DFT results

We ran MACE-MPA-0 (machine-learned potential) on HfNi4 [I4/m] and found that its Hill shear modulus is 57.62 GPa, its polycrystalline Young's modulus (Hill) is 153.4 GPa, its elastic stiffness coefficient c11 is 208.7 GPa, its elastic stiffness coefficient c12 is 102.2 GPa, its elastic stiffness coefficient c13 is 129.2 GPa and its elastic stiffness coefficient c33 is 234.1 GPa.

When YZr3 [P4/mmm] is calculated with DFT (PBEsol) (remark: doubtful), the ρ(300 K) is 78.6 μΩ-cm.

When KGaH2 [Cmcm] is calculated with rSCAN, the mean atomic volume is 18.0 Å³ per atom.

When Ti3S2Te4 [P3m1] (at 4 GPa) is calculated with HSE06 hybrid DFT, the computed band gap is 0.00 eV.

When YAlN2 [C2/m] is calculated with DFT-LDA, the bulk elastic modulus is 138 GPa.

When Mo3Ru [P2/m] (constrained to the Mo3Ag lattice) is calculated with r2SCAN meta-GGA, the computed band gap is 0.00 eV. Measurements on unstrained Mo3Ru (A15, Pm-3n) find a band gap of 0 eV (a metal, no gap).

We ran DFT (PBEsol) on HfMo2Si6 [C222] (remark: doubtful) and found that its λ is 0.263 and its electronic mean free path ℓ at 300 K is 7.563 nm.

We ran PET-MAD-S 1.6 (machine-learned potential) on TaNbCuAl3 [R3m] (uniaxial strain ε = +2% along [1-100]) and found that its mean atomic volume is 15.1 Å³ per atom.

When La2Ni2Al [Immm] is calculated with HSE06 hybrid DFT, the mean atomic volume is 20.9 Å³ per atom.

We ran r2SCAN meta-GGA on Sn2OFBr [Cmme] and found that its ΔH_f is -1.55 eV atom⁻¹.

When ZrPtNi4 [F-43m] (at 2.5 GPa) is calculated with EAM (force field) (remark: without LO-TO splitting), the maximum zone-center phonon frequency (no LO-TO splitting) is 423 cm^-1.

We ran r2SCAN meta-GGA on ReInAl2 [I4/mmm] (remark: without LO-TO splitting) and found that its maximum zone-center phonon frequency (no LO-TO splitting) is 316 cm^-1.

When GaAlBAs3 [P3m1] is calculated with DFT (PBEsol) (remark: without LO-TO splitting), the maximum zone-center phonon frequency (no LO-TO splitting) is 626 cm^-1.

We ran PET-MAD-S 1.6 (machine-learned potential) on PdIr2Si2 [P-3m1] and found that its bulk elastic modulus is 195 GPa.

When ordered Ba0.5Sr0.5PbO2 [Cmmm] is calculated with HSE06 hybrid DFT, the average distance between Pb and its 6 nearest neighbours is 2.636 angstrom.

When Sr2AuAs [Fm-3m] is calculated with DFT-LDA, the ΔH_f is -0.99 eV atom⁻¹.